With r²SCAN, we obtain for layered lithium trititanate a highest phonon frequency of 967 cm-1, a highest longitudinal phonon frequency at gamma of 967 cm-1, a mean phonon frequency of 399 cm-1, a Debye temperature of the mean phonon frequency of 765 K, a widest phonon gap of 0 cm-1 and a zero point energy of 74.2 meV/atom.
Calculations on Ba2 Cu3 F12 Rh1 (R-3m, No. 166) with r²SCAN (remark: may be too low, without LO-TO splitting) yield a highest phonon frequency of 570 cm-1.
With r²SCAN, we obtain for Al1 Cu2 O7 Sr2 Y1 (Ima2, No. 46) a highest phonon frequency of 868 cm-1, a highest longitudinal phonon frequency at gamma of 863 cm-1, a mean phonon frequency of 319 cm-1, a Debye temperature of the mean phonon frequency of 612 K, a widest phonon gap of 27 cm-1 and a zero point energy of 59.3 meV/atom.
With r2SCAN+U, we obtain for Ag1 Ni1 O8 S2 (C2/m, No. 12) (remark: has imaginary modes; may be too low, without LO-TO splitting) a highest phonon frequency of 1218 cm-1.
Calculations on Ag1 Sc1 Te2 (P-3m1, No. 164) with r2SCAN+rVV10 yield a highest phonon frequency of 252 cm-1, a highest longitudinal phonon frequency at gamma of 251 cm-1, a mean phonon frequency of 110 cm-1, a Debye temperature of the mean phonon frequency of 210 K, a widest phonon gap of 15 cm-1 and a zero point energy of 20.4 meV/atom.
With r²SCAN, we obtain for octalithium plumbate (R-3, No. 148) a highest phonon frequency of 731 cm-1, a highest longitudinal phonon frequency at gamma of 731 cm-1, a mean phonon frequency of 388 cm-1, a Debye temperature of the mean phonon frequency of 744 K, a widest phonon gap of 17 cm-1 and a zero point energy of 72.2 meV/atom.
With r2SCAN+U, we obtain for Ni1 O4 Sr2 (Fd-3m, No. 227) (remark: has imaginary modes; may be too low, without LO-TO splitting) a highest phonon frequency of 575 cm-1.
With r²SCAN, we obtain for MgNi2Sn (Fm-3m) a highest phonon frequency of 294 cm-1, a mean phonon frequency of 170 cm-1, a Debye temperature of the mean phonon frequency of 327 K, a widest phonon gap of 94 cm-1, a zero point energy of 31.7 meV/atom and an isochoric specific heat at 298 K of 0.359 J/(g K).
Calculations on Ba4 Co3 Nb1 O12 (P1, No. 1) with r2SCAN+U yield a highest phonon frequency of 791 cm-1, a highest longitudinal phonon frequency at gamma of 790 cm-1, a mean phonon frequency of 333 cm-1, a Debye temperature of the mean phonon frequency of 639 K, a widest phonon gap of 58 cm-1 and a zero point energy of 61.9 meV/atom.
Calculations on O5 Si1 V1 Zn1 (P-1, No. 2) with r2SCAN+U yield a highest phonon frequency of 1061 cm-1, a highest longitudinal phonon frequency at gamma of 1036 cm-1, a mean phonon frequency of 439 cm-1, a Debye temperature of the mean phonon frequency of 842 K, a widest phonon gap of 100 cm-1 and a zero point energy of 81.7 meV/atom.
Calculations on ZnTeO3 (Pbca) with r²SCAN yield a highest phonon frequency of 793 cm-1, a mean phonon frequency of 324 cm-1, a Debye temperature of the mean phonon frequency of 622 K, a widest phonon gap of 124 cm-1, a zero point energy of 60.3 meV/atom and an isochoric specific heat at 298 K of 0.409 J/(g K).
With r²SCAN, we obtain for Ba1 Nd2 O5 Pd1 (P4/mbm, No. 127) a highest phonon frequency of 689 cm-1, a mean phonon frequency of 270 cm-1, a Debye temperature of the mean phonon frequency of 518 K, a widest phonon gap of 122 cm-1, a zero point energy of 50.2 meV/atom and an isochoric specific heat at 298 K of 0.309 J/(g K).
With r2SCAN+rVV10, we obtain for Cd2 Hg2 Te5 Zn1 (I-4m2, No. 119) a highest phonon frequency of 181 cm-1 and a highest longitudinal phonon frequency at gamma of 181 cm-1.
With r2SCAN+rVV10, we obtain for Nb2 Pd1 S4 Se2 (C2/m, No. 12) a highest phonon frequency of 384 cm-1, a mean phonon frequency of 220 cm-1, a Debye temperature of the mean phonon frequency of 422 K, a widest phonon gap of 0 cm-1, a zero point energy of 40.9 meV/atom and an isochoric specific heat at 298 K of 0.349 J/(g K).
With r2SCAN+rVV10, we obtain for CoC6O2N6H8 (C2/m, No. 12) (remark: has imaginary modes) a highest phonon frequency of 3370 cm-1 and a highest longitudinal phonon frequency at gamma of 3370 cm-1.
Calculations on Ca1 Sb2 Sr1 Zn1 (Cmc21, No. 36) with r2SCAN+rVV10 yield a highest phonon frequency of 243 cm-1, a mean phonon frequency of 122 cm-1, a Debye temperature of the mean phonon frequency of 234 K, a widest phonon gap of 0 cm-1, a zero point energy of 22.7 meV/atom and an isochoric specific heat at 298 K of 0.276 J/(g K).
With r2SCAN+rVV10, we obtain for BiSiSe3 (R-3) a highest phonon frequency of 540 cm-1, a mean phonon frequency of 167 cm-1, a Debye temperature of the mean phonon frequency of 321 K, a widest phonon gap of 116 cm-1, a zero point energy of 31.1 meV/atom and an isochoric specific heat at 298 K of 0.244 J/(g K).
Calculations on Ag2Al2SeS3 (C2) with r²SCAN yield a highest phonon frequency of 486 cm-1, a highest longitudinal phonon frequency at gamma of 486 cm-1, a mean phonon frequency of 215 cm-1, a Debye temperature of the mean phonon frequency of 412 K, a widest phonon gap of 53 cm-1 and a zero point energy of 39.9 meV/atom.
With r2SCAN+rVV10, we obtain for Ag1 Bi1 O2 (P21/m, No. 11) a highest phonon frequency of 635 cm-1, a highest longitudinal phonon frequency at gamma of 635 cm-1, a mean phonon frequency of 245 cm-1, a Debye temperature of the mean phonon frequency of 470 K, a widest phonon gap of 8 cm-1 and a zero point energy of 45.6 meV/atom.
Calculations on Pr2 S5 Sn1 (Pbam, No. 55) with r²SCAN (remark: may be too low, without LO-TO splitting) yield a highest phonon frequency of 340 cm-1.
Calculations on Ba1 F6 Ga1 In1 (P3m1, No. 156) with r²SCAN yield a highest phonon frequency of 527 cm-1, a highest longitudinal phonon frequency at gamma of 524 cm-1, a mean phonon frequency of 219 cm-1, a Debye temperature of the mean phonon frequency of 420 K, a widest phonon gap of 42 cm-1 and a zero point energy of 40.8 meV/atom.
Calculations on rubidium hexafluorosilicate (Fm-3m, No. 225) with r²SCAN yield a highest phonon frequency of 791 cm-1, a highest longitudinal phonon frequency at gamma of 791 cm-1, a mean phonon frequency of 306 cm-1, a Debye temperature of the mean phonon frequency of 587 K, a widest phonon gap of 143 cm-1 and a zero point energy of 56.9 meV/atom.
Measurements on Fe2O3 (R-3c) find a Debye temperature of 660 K (calorimetric, near 0 K, from T^3 law). With r2SCAN+U, we obtain for α-ferric oxide (R-3c, No. 167) a highest phonon frequency of 668 cm-1, a mean phonon frequency of 363 cm-1, a Debye temperature of the mean phonon frequency of 697 K, a widest phonon gap of 0 cm-1, a zero point energy of 67.5 meV/atom and an isochoric specific heat at 298 K of 0.598 J/(g K).
With r²SCAN, we obtain for Ca2 O4 Zr1 (Pbam, No. 55) a highest phonon frequency of 658 cm-1, a highest longitudinal phonon frequency at gamma of 658 cm-1, a mean phonon frequency of 329 cm-1, a Debye temperature of the mean phonon frequency of 631 K, a widest phonon gap of 0 cm-1 and a zero point energy of 61.1 meV/atom.
Calculations on Mg1 Mn1 N2 (R-3m, No. 166) with r²SCAN yield a highest phonon frequency of 714 cm-1, a mean phonon frequency of 427 cm-1, a Debye temperature of the mean phonon frequency of 819 K, a widest phonon gap of 0 cm-1, a zero point energy of 79.4 meV/atom and an isochoric specific heat at 298 K of 0.654 J/(g K).
With r²SCAN, we obtain for SrNb2O6 (P21/c) a highest phonon frequency of 889 cm-1, a mean phonon frequency of 358 cm-1, a Debye temperature of the mean phonon frequency of 688 K, a widest phonon gap of 42 cm-1, a zero point energy of 66.7 meV/atom and an isochoric specific heat at 298 K of 0.465 J/(g K).
Calculations on F1 In1 O4 W1 (C2/m, No. 12) with r²SCAN yield a highest phonon frequency of 1031 cm-1 and a highest longitudinal phonon frequency at gamma of 1029 cm-1.
Calculations on Ca4MgAu (F-43m) with r²SCAN yield a highest phonon frequency of 215 cm-1, a mean phonon frequency of 121 cm-1, a Debye temperature of the mean phonon frequency of 233 K, a widest phonon gap of 15 cm-1, a zero point energy of 22.6 meV/atom and an isochoric specific heat at 298 K of 0.379 J/(g K).
Calculations on Co5 Mn1 Se8 (F-43m, No. 216) with r²SCAN yield a highest phonon frequency of 291 cm-1, a highest longitudinal phonon frequency at gamma of 289 cm-1, a mean phonon frequency of 194 cm-1, a Debye temperature of the mean phonon frequency of 372 K, a widest phonon gap of 11 cm-1 and a zero point energy of 36.1 meV/atom.
With r²SCAN, we obtain for Li2BeH4 (P21/c) a highest phonon frequency of 1818 cm-1, a highest longitudinal phonon frequency at gamma of 1818 cm-1, a mean phonon frequency of 773 cm-1, a Debye temperature of the mean phonon frequency of 1484 K, a widest phonon gap of 477 cm-1 and a zero point energy of 143.8 meV/atom.
With r2SCAN+U, we obtain for MnCrSnO6 (P42nm) a highest phonon frequency of 793 cm-1, a mean phonon frequency of 410 cm-1, a Debye temperature of the mean phonon frequency of 787 K, a widest phonon gap of 8 cm-1, a zero point energy of 76.3 meV/atom and an isochoric specific heat at 298 K of 0.500 J/(g K).
With r²SCAN, we obtain for Cu1 Rh1 S4 Sn1 (Imma, No. 74) a highest phonon frequency of 386 cm-1, a mean phonon frequency of 229 cm-1, a Debye temperature of the mean phonon frequency of 439 K, a widest phonon gap of 0 cm-1, a zero point energy of 42.6 meV/atom and an isochoric specific heat at 298 K of 0.376 J/(g K).